DFT results

We ran r2SCAN+rVV10 on Pt(111) on Pd<sub>2</sub>B(101), coincidence cell 4 and found that its work of separation is 3.82 J/m2, its shortest nearest-neighbor distance across the interface is 2.05 Å and its ΔΦ (film relative to the substrate) is 0.656 eV.

We ran r2SCAN+rVV10 on P-421c Pd4Se(001) on Fm-3m Cu(100) and found that its work of separation is 3.42 J/m2, its shortest nearest-neighbor distance across the interface is 2.43 Å and its ΔΦ (film relative to the substrate) is 0.231 eV.

When Gd<sub>2</sub>BiO<sub>2</sub>(103) on K(110) is calculated with r2SCAN+rVV10, the work of separation is 0.651 J/m2, the shortest nearest-neighbor distance across the interface is 2.63 Å and the ΔΦ (film relative to the substrate) is 1.37 eV.

We ran r2SCAN+rVV10 on Pt(100) on ThGe(100) and found that its work of separation is 4.31 J/m2, its shortest nearest-neighbor distance across the interface is 2.53 Å and its ΔΦ (film relative to the substrate) is 1.98 eV.

We ran r2SCAN+rVV10 on NaCl(110) on Sb<sub>2</sub>AsS<sub>2</sub>(20-1) and found that its work of separation is 0.400 J/m2, its shortest nearest-neighbor distance across the interface is 2.94 Å and its interfacial dipole is 0.0226 eV.

When Al(110) on Co<sub>2</sub>MnSi(110) is calculated with r2SCAN+rVV10, the work of separation is 3.44 J/m2, the shortest nearest-neighbor distance across the interface is 2.38 Å and the ΔΦ (film relative to the substrate) is -0.664 eV.

When Pnma BiCuS2(100) on P4/nmm LaOF(101) is calculated with r2SCAN+rVV10, the work of separation is 0.749 J/m2, the shortest nearest-neighbor distance across the interface is 2.15 Å and the interfacial dipole is 0.733 eV.

We ran r2SCAN+rVV10 on BaMg<sub>2</sub>Bi<sub>2</sub>(0001) on MoSe<sub>2</sub>(0001) and found that its work of separation is 0.406 J/m2, its shortest nearest-neighbor distance across the interface is 2.89 Å and its interfacial dipole is -0.121 eV.